First-principles data

r2SCAN meta-GGA predicts that TiCu2Al3 (P4/mmm) has a density of 5.079 g/cm³, a mean distance to the nearest neighbour of 2.604 Å, a lattice constant a of 2.867 Å, a lattice constant c of 10.18 Å and a mean distance from the Cu site to its 8 nearest neighbours of 2.566 Å.
r2SCAN meta-GGA gives ordered Si0.5Ge0.5 (P6_3/mmc) a density of 4.710 g/cm³, a mean distance to the nearest neighbour of 2.610 Å, a lattice constant a of 3.743 Å, a lattice constant c of 5.853 Å and a shortest distance from Si to another atom of 2.610 Å.
r2SCAN meta-GGA predicts that SnAg3 (I4/mmm) has a density of 9.729 g/cm³, a mean distance to the nearest neighbour of 2.984 Å, a lattice constant a of 4.238 Å, a lattice constant c of 8.404 Å and a mean distance from the Ag site to its 12 nearest neighbours of 2.989 Å. Experiment gives SnAg3 (Cu3Ti type (oP8), Pmmn) a density of 9.93 g/cm³.
r2SCAN meta-GGA predicts that Mo4TiTa (P-3m1) has a density of 10.61 g/cm³, a mean distance to the nearest neighbour of 2.717 Å, a lattice constant a of 4.439 Å, a lattice constant c of 5.617 Å and a mean distance from the Ti site to its 8 nearest neighbours of 2.756 Å.
r2SCAN meta-GGA predicts that ZnTiHf (P4/nmm) has a density of 9.078 g/cm³, a mean distance to the nearest neighbour of 2.791 Å, a lattice constant a of 3.152 Å, a lattice constant c of 10.74 Å and a mean distance from the Zn site to its 13 nearest neighbours of 2.960 Å.
r2SCAN meta-GGA gives Sc4S3O4 (Amm2) a density of 3.628 g/cm³, a mean distance to the nearest neighbour of 2.147 Å, a lattice constant a of 7.817 Å, a lattice constant b of 3.515 Å, a lattice constant c of 11.33 Å and a mean distance from the Sc site to its 4 nearest neighbours of 2.101 Å.
r2SCAN meta-GGA gives half-Heusler HfRhAs (F-43m) a density of 10.72 g/cm³, a mean distance to the nearest neighbour of 2.617 Å, a lattice constant a of 6.045 Å and a mean distance from the Hf site to its 4 nearest neighbours of 2.617 Å.
HSE06 hybrid DFT gives Bi2CdSr2 (Cmc2_1) a density of 6.551 g/cm³, a mean distance to the nearest neighbour of 3.136 Å, a lattice constant a of 4.877 Å, a lattice constant b of 18.28 Å, a lattice constant c of 8.026 Å and a mean distance from the Bi site to its first shell of neighbours of 3.279 Å.